Formula & System & Functional & Result \\
\hline
Pca2₁ HfO$_2$ with Al on 6.25% and Nb on 6.25% of the cation sites & (001) layer, 0% biaxial strain, one quasi-random Hf$_{28}$Al$_2$Nb$_2$O$_{64}$ structure, lowest polarization-inversion path found with no constraint on the path, 32 formula units & r2SCAN+rVV10 & V‡ per cation site 32.89 Å³; calculated energy band gap (at the transition state) 3.68 eV \\
polar o-ZrO$_2$ with 12.5% of the cations replaced by Ce & (111) epitaxial film, biaxial strain of +2%, alloy modelled by one Zr$_{28}$Ce$_4$O$_{64}$ SQS, spatially uniform switching via a tetragonal structure & r2SCAN+rVV10 & V‡ per cation site 35.45 Å³; calculated energy band gap (at the transition state) 2.42 eV \\
(Sc, Cl)-codoped ZrO$_2$ in the antipolar Pbca structure (3.12% cation and 1.56% anion substitution, respectively) & cell and ions relaxed to zero stress, single Zr$_{31}$ScO$_{63}$Cl SQS cell & r2SCAN+rVV10 & cell volume per cation 33.88 Å³ \\
magnesium and silicon co-doped zinc blende Al$_{0.67}$Sc$_{0.33}$N, 2.08 at.% Mg and 2.08 at.% Si on the cation sublattice & cell and ions relaxed to zero stress, single Al$_{30}$Sc$_{16}$SiMgN$_{48}$ SQS cell & r2SCAN+rVV10 & cell volume per cation 23.28 Å³ \\
polar orthorhombic ZrO$_2$ (space group Pca2_1) with 6.25% of the cations replaced by Al and 3.12% of the anions replaced by H & no applied stress, one quasirandom Zr$_{30}$Al$_2$O$_{62}$H$_2$ supercell, single-domain homogeneous reversal, Pbcm-mediated, O crossing from one side of the cation planes to the other & r2SCAN+rVV10 & V‡ per cation site 32.51 Å³; calculated energy band gap (at the transition state) 4.38 eV \\
polar orthorhombic (Pca21) HfO2 with Y on 12.5% of the cation sites and compensating vacancies on 3.12% of the O sites & (001) film at +2% biaxial strain, one quasi-random Hf28Y4O62 cell & r2SCAN+rVV10 & cell volume per cation 34.82 Å³; average anion off-centering along the polar direction, relative to the fluorite sites 0.232 Å; (σ$_{xx}$ + σ$_{yy}$)/2 with z along the plane normal, tensile positive 7.8 GPa \\
silicon-doped wurtzite Al$_{0.75}$Sc$_{0.25}$N (6.25% of the cation sites) with 2.08% compensating cation vacancies & (0001) layer, +3% biaxial strain, one quasi-random Al$_{32}$Sc$_{12}$Si$_3$N$_{48}$ structure, lowest polarization-inversion path found with no constraint on the path, 48 formula units & r2SCAN+rVV10 & V‡ per cation site 22.65 Å³; transition-state c/a ratio 1.444; calculated energy band gap (at the transition state) 2.95 eV \\
polar o-phase HfO$_2$ (Pca21, No. 29) with S at an anion-site fraction of 6.25% & homogeneous switching, Pca2_1 → Pbcm → Pca2_1 with O crossing the cation planes, stress-free Hf$_{32}$O$_{60}$S$_4$ cell & r2SCAN+rVV10 & V‡ per cation site 33.75 Å³; calculated energy band gap (at the transition state) 3.14 eV \\